{"compound": "Tl8Si3Te3Se7", "space_group": "#2", "method": "r2SCAN+rVV10", "magnetization M [Bohr magnetons per atom]": 0.00}
{"compound": "beta-NaBH4", "space_group": "#137", "method": "DFT-r2SCAN", "calculated density [g/cm^3]": 1.17, "ΔE vs. competing phases [meV per atom]": -84, "cohesive energy of the solid [eV atom⁻¹]": 3.15, "observed": "NaBH4 (phase not stated): density 1.07 g/cm³ (298 K, cubic crystals)"}
{"compound": "RaAuAs", "space_group": "Cmcm", "method": "DFT-HSE06", "calculated smallest valence-to-conduction band separation at the same k-point [eV]": 0.39}
{"compound": "Td-NbIrTe4", "space_group": "#31", "method": "r2SCAN+rVV10", "magnetization M [Bohr magnetons per atom]": 0.00}
{"compound": "As, H and P on −0.8%-strained Si(111) at one-third monolayer each", "method": "VASP (PBE)", "grafting energy E_graft [eV per site]": -0.233, "ionisation potential I_p [eV]": 4.97, "EA [eV]": 4.47}
{"compound": "CsPaO3", "space_group": "Pm-3m", "method": "DFT-r2SCAN", "K_0 [GPa]": 142}
{"compound": "UFe2As2", "space_group": "#139", "method": "DFT-r2SCAN", "formation energy from the elements [eV atom⁻¹]": -0.49}
{"compound": "excess hole in strained corundum-type Ga2O3 (ε = +0.7%, 0%)", "method": "Our DFT code (PBEsol with a tuned U)", "self-localisation energy [eV]": 0.597, "polaron hopping barrier [eV]": 0.406, "optical ionisation energy [eV]": 2.27}
{"compound": "ScNbO4", "space_group": "#2", "method": "a learned potential, on slabs that it relaxed and DFT didn't", "weighted surface energy ⟨γ⟩ from the Wulff construction (slabs optimised with an ML potential, not with DFT) [J/m2]": 0.74, "surface area share of the dominant form in the equilibrium morphology (slabs relaxed by ML potential, not DFT) [%]": 35, "Wulff shape flatness (MLIP-relaxed slabs, no DFT relaxation)": 1.01, "elongation of the equilibrium crystal shape from slabs relaxed with a machine-learned potential rather than DFT": 1.96, "equilibrium morphology sphericity (slabs optimised by ML potential, not by DFT)": 0.84}
{"compound": "Zn on 3-plane MgS on InP(110)", "method": "Our DFT code (PBE)", "electron injection barrier [eV]": 0.793, "log10 of the mid-gap state density [per eV and cm²]": 12.16, "work of separation [J/m2]": 0.748}
{"compound": "Mg–V_O pair (threefold O site) in 4-nm-thick HfO2 on 2.7-nm-thick SiO2", "method": "VASP (HSE06 single points, Freysoldt)", "binding energy E_b [eV]": 1.87, "memory window (MW) [V]": 2.90, "common logarithm of the retention lifetime in seconds": 2.39, "log10 of the erase time in seconds": -3.48}
{"compound": "Ge3O5F2", "space_group": "#71", "method": "r2SCAN+rVV10", "formation energy from the elements [eV atom⁻¹]": -2.03}
{"compound": "TlZnF3", "space_group": "Pm-3m", "system": "gap: HSE06, wavelength: 589, thickness: 500", "method": "r2SCAN with independent particles and HSE06's gap, at 589 nm", "real part of the refractive index at 589 nm (provided the direct gap exceeds the photon energy)": 1.86, "refractive-index anisotropy Δn at 589 nm (when below the direct energy gap)": 0.000}
{"compound": "YNiCd", "space_group": "#189", "method": "DFT-r2SCAN", "volume [Å³/atom]": 19.8}
{"compound": "−2%-strained GaIn3As3P", "method": "golden rule with model ε(q) on k·p from HSE with spin-orbit coupling, exact exchange interpolated by composition", "log10(direct Auger coefficient C_n) [cm⁶/s]": -29.71}
{"compound": "LaY[Co(CN)6]2 at −0.5% strain", "method": "Our DFT code (PBE-D3)", "bulk modulus under hydrostatic strain [GPa]": 18.5, "H2 binding strength [kJ/mol]": 12.5, "largest pore cavity diameter d_LCD [Å]": 3.95}